4H-carborundum, nitrogen interstitial, 4H, q=0, 1 unpaired electron(s) / HSE06 (partly with r²SCAN force constants) + T-matrix (remark: not checked against measurements; leaves out scattering by the defect's spin or reorientation; from a small supercell, whose images affect the defect strongly) / lowest frequency of resonant phonon scattering, identified from phase shifts, sharp or broad: 6.3 THz